Simulation summary

Task: estimate the HSE06 on r²SCAN+rVV10 geometries result for monoclinic (P21/c) HfO₂ where Y and Gd occupy 3.12% and 3.12% of the cation sites and compensating vacancies occupy 1.56% of the O sites (stress-free, one quasi-random Hf30YGdO63 cell) (remark: not checked against measurements; 4f levels left out).
Answer: highest occupied level relative to that of the polar Pca2_1 phase, aligned at the anions 0.03 eV and ΔE_CBM vs polar Pca21 phase (anion alignment) 0.17 eV

Task: estimate the HSE06 on r²SCAN+rVV10 geometries result for aluminum–yttrium co-doped tetragonal ZrO₂ (P42/nmc), on 3.12% and 3.12% of cation sites respectively, with 1.56% of O sites vacant as compensation (stress-free, one quasi-random Zr30AlYO63 cell) (remark: not checked against measurements).
Answer: highest occupied level relative to that of the polar Pca2_1 phase, aligned at the anions -0.09 eV and ΔE_CBM vs polar Pca21 phase (anion alignment) 0.27 eV

Q: What does HSE06 on r²SCAN+rVV10 geometries give for Yb-doped tetragonal (P42/nmc) ZrO₂ with Yb on 6.25% of cation sites and compensating vacancies on 1.56% of O sites (stress-free, one quasi-random Zr30Yb2O63 cell) (remark: not checked against measurements; 4f levels left out)?
A: The highest occupied level relative to that of the polar Pca2_1 phase, aligned at the anions is -0.12 eV and the ΔE_CBM vs polar Pca21 phase (anion alignment) is 0.66 eV.

Task: estimate the HSE06 on r²SCAN+rVV10 geometries result for Sn-doped orthorhombic Pbcn Hf₀.₅Zr₀.₅O₂ with 6.25% of cation sites doped (stress-free, one quasi-random Hf15Zr15Sn2O64 cell) (remark: not checked against measurements).
Answer: highest occupied level relative to that of the polar Pca2_1 phase, aligned at the anions -0.40 eV and ΔE_CBM vs polar Pca21 phase (anion alignment) 0.11 eV

Task: estimate the HSE06 on r²SCAN+rVV10 geometries result for Pbca-phase ZrO₂:Sn (Sn on 3.12% of cation sites) containing uncompensated vacancies on 1.56% of O sites (stress-free, one quasi-random Zr31SnO63 cell) (remark: not checked against measurements).
Answer: highest occupied level relative to that of the polar Pca2_1 phase, aligned at the anions 0.04 eV and ΔE_CBM vs polar Pca21 phase (anion alignment) -0.04 eV

Q: What does HSE06 on r²SCAN+rVV10 geometries give for monoclinic P21/c Hf₀.₅Zr₀.₅O₂ with 12.5% cation-site Dy doping and 3.12% of O sites vacant for charge compensation (stress-free, one quasi-random Hf14Zr14Dy4O62 cell) (remark: not checked against measurements; 4f levels left out)?
A: The highest occupied level relative to that of the polar Pca2_1 phase, aligned at the anions is -0.02 eV and the ΔE_CBM vs polar Pca21 phase (anion alignment) is -0.15 eV.

Task: estimate the HSE06 on r²SCAN+rVV10 geometries result for non-polar orthorhombic (Pbcn) Hf0.25Zr0.75O2 (stress-free, one quasi-random Zr24Hf8O64 cell) (remark: not checked against measurements).
Answer: highest occupied level relative to that of the polar Pca2_1 phase, aligned at the anions -0.40 eV and ΔE_CBM vs polar Pca21 phase (anion alignment) 0.23 eV

Q: What does HSE06 on r²SCAN+rVV10 geometries give for the non-polar Pbcn phase of Hf₀.₅Zr₀.₅O₂ with 12.5% of the cations replaced by Lu and 12.5% by Nb (stress-free, one quasi-random Hf12Zr12Lu4Nb4O64 cell) (remark: not checked against measurements)?
A: The highest occupied level relative to that of the polar Pca2_1 phase, aligned at the anions is -0.34 eV and the ΔE_CBM vs polar Pca21 phase (anion alignment) is 0.28 eV.

Q: What does HSE06 on r²SCAN+rVV10 geometries give for Hf₀.₅Zr₀.₅O₂:Ga,F (Pbcn, Ga cation fraction 3.12%, F anion fraction 1.56%) (stress-free, one quasi-random Zr16Hf15GaO63F cell) (remark: not checked against measurements)?
A: The highest occupied level relative to that of the polar Pca2_1 phase, aligned at the anions is -0.37 eV and the ΔE_CBM vs polar Pca21 phase (anion alignment) is 0.06 eV.

Q: What does HSE06 on r²SCAN+rVV10 geometries give for antipolar orthorhombic HfO₂ (Pbca) with 6.25% of the cations replaced by V and 3.12% of the anions by N (stress-free, one quasi-random Hf30V2O62N2 cell) (remark: not checked against measurements)?
A: The highest occupied level relative to that of the polar Pca2_1 phase, aligned at the anions is -0.15 eV and the ΔE_CBM vs polar Pca21 phase (anion alignment) is 0.01 eV.

Q: What does HSE06 on r²SCAN+rVV10 geometries give for Sc,Ta co-doped antipolar orthorhombic Pbca Hf₀.₅Zr₀.₅O₂ with 12.5% Sc and 12.5% Ta on the cation sites (stress-free, one quasi-random Hf12Zr12Sc4Ta4O64 cell) (remark: not checked against measurements)?
A: The highest occupied level relative to that of the polar Pca2_1 phase, aligned at the anions is -0.09 eV and the ΔE_CBM vs polar Pca21 phase (anion alignment) is -0.14 eV.

Q: What does HSE06 on r²SCAN+rVV10 geometries give for antipolar orthorhombic (Pbca) Hf0.5Zr0.5O2 with Y on 6.25% of the cation sites and compensating vacancies on 1.56% of the O sites (stress-free, one quasi-random Hf15Zr15Y2O63 cell) (remark: not checked against measurements)?
A: The highest occupied level relative to that of the polar Pca2_1 phase, aligned at the anions is -0.09 eV and the ΔE_CBM vs polar Pca21 phase (anion alignment) is 0.04 eV.

Task: estimate the HSE06 on r²SCAN+rVV10 geometries result for charge-compensated Ga-doped HfO₂, space group Pbcn (No. 60), 18.8% cation-site doping, 4.69% of O sites vacant (stress-free, one quasi-random Hf26Ga6O61 cell) (remark: not checked against measurements).
Answer: highest occupied level relative to that of the polar Pca2_1 phase, aligned at the anions -0.30 eV and ΔE_CBM vs polar Pca21 phase (anion alignment) -0.44 eV

Q: What does HSE06 on r²SCAN+rVV10 geometries give for antipolar orthorhombic (Pbca) Hf0.5Zr0.5O2 with Be on 9.38% of the cation sites and compensating vacancies on 4.69% of the O sites (stress-free, one quasi-random Zr15Hf14Be3O61 cell) (remark: not checked against measurements)?
A: The highest occupied level relative to that of the polar Pca2_1 phase, aligned at the anions is -0.06 eV and the ΔE_CBM vs polar Pca21 phase (anion alignment) is -0.15 eV.

Q: What does HSE06 on r²SCAN+rVV10 geometries give for ZrO₂, tetragonal, S.G. P42/nmc, 3.12% of cation sites occupied by Sn (stress-free, one quasi-random Zr31SnO64 cell) (remark: not checked against measurements)?
A: The highest occupied level relative to that of the polar Pca2_1 phase, aligned at the anions is -0.20 eV and the ΔE_CBM vs polar Pca21 phase (anion alignment) is 0.23 eV.

Task: estimate the HSE06 on r²SCAN+rVV10 geometries result for monoclinic P21/c Hf₀.₅Zr₀.₅O₂ with 18.8% cation-site Bi doping and 4.69% of O sites vacant for charge compensation (stress-free, one quasi-random Hf13Zr13Bi6O61 cell) (remark: not checked against measurements).
Answer: highest occupied level relative to that of the polar Pca2_1 phase, aligned at the anions 0.10 eV and ΔE_CBM vs polar Pca21 phase (anion alignment) -0.33 eV

Q: What does HSE06 on r²SCAN+rVV10 geometries give for monoclinic (P21/c) ZrO2 with Sc on 12.5% of the cation sites and F on 6.25% of the anion sites (stress-free, one quasi-random Zr28Sc4O60F4 cell) (remark: not checked against measurements)?
A: The highest occupied level relative to that of the polar Pca2_1 phase, aligned at the anions is -0.01 eV and the ΔE_CBM vs polar Pca21 phase (anion alignment) is -0.22 eV.

Q: What does HSE06 on r²SCAN+rVV10 geometries give for aluminum–titanium co-doped tetragonal HfO₂ (P42/nmc), on 6.25% and 3.12% of cation sites respectively, with 1.56% of O sites vacant as compensation (stress-free, one quasi-random Hf29Al2TiO63 cell) (remark: not checked against measurements; the tetragonal cell is distorted, and is tetragonal only on average)?
A: The highest occupied level relative to that of the polar Pca2_1 phase, aligned at the anions is 0.01 eV and the ΔE_CBM vs polar Pca21 phase (anion alignment) is -0.17 eV.

Task: estimate the HSE06 on r²SCAN+rVV10 geometries result for monoclinic (P21/c) ZrO₂ where Y occupies 6.25% of the cation sites and F occupies 3.12% of the anion sites (stress-free, one quasi-random Zr30Y2O62F2 cell) (remark: not checked against measurements).
Answer: highest occupied level relative to that of the polar Pca2_1 phase, aligned at the anions 0.00 eV and ΔE_CBM vs polar Pca21 phase (anion alignment) -0.25 eV

Task: estimate the HSE06 on r²SCAN+rVV10 geometries result for In,Nb co-doped antipolar orthorhombic Pbca ZrO₂ with 6.25% In and 6.25% Nb on the cation sites (stress-free, one quasi-random Zr28In2Nb2O64 cell) (remark: not checked against measurements).
Answer: highest occupied level relative to that of the polar Pca2_1 phase, aligned at the anions -0.12 eV and ΔE_CBM vs polar Pca21 phase (anion alignment) -0.08 eV

Task: estimate the HSE06 on r²SCAN+rVV10 geometries result for aluminum–gallium co-doped tetragonal Hf₀.₅Zr₀.₅O₂ (P42/nmc), on 3.12% and 3.12% of cation sites respectively, with 1.56% of O sites vacant as compensation (stress-free, one quasi-random Hf15Zr15AlGaO63 cell) (remark: not checked against measurements).
Answer: highest occupied level relative to that of the polar Pca2_1 phase, aligned at the anions -0.14 eV and ΔE_CBM vs polar Pca21 phase (anion alignment) 0.51 eV

Q: What does HSE06 on r²SCAN+rVV10 geometries give for monoclinic (P21/c) HfO2 with Sn on 6.25% of the cation sites and uncompensated vacancies on 3.12% of the O sites (stress-free, one quasi-random Hf30Sn2O62 cell) (remark: not checked against measurements)?
A: The highest occupied level relative to that of the polar Pca2_1 phase, aligned at the anions is -0.18 eV and the ΔE_CBM vs polar Pca21 phase (anion alignment) is 0.22 eV.

Task: estimate the HSE06 on r²SCAN+rVV10 geometries result for Dy-doped tetragonal (P42/nmc) Hf₀.₅Zr₀.₅O₂ with Dy on 6.25% of cation sites and compensating vacancies on 1.56% of O sites (stress-free, one quasi-random Hf15Zr15Dy2O63 cell) (remark: not checked against measurements; 4f levels left out).
Answer: highest occupied level relative to that of the polar Pca2_1 phase, aligned at the anions -0.10 eV and ΔE_CBM vs polar Pca21 phase (anion alignment) 0.82 eV

Q: What does HSE06 on r²SCAN+rVV10 geometries give for antipolar Pbca-Hf₀.₅Zr₀.₅O₂ with 18.8% of the host cations replaced by gallium and 4.69% of the oxygen sites left vacant to compensate (stress-free, one quasi-random Hf13Zr13Ga6O61 cell) (remark: not checked against measurements)?
A: The highest occupied level relative to that of the polar Pca2_1 phase, aligned at the anions is 0.07 eV and the ΔE_CBM vs polar Pca21 phase (anion alignment) is -0.06 eV.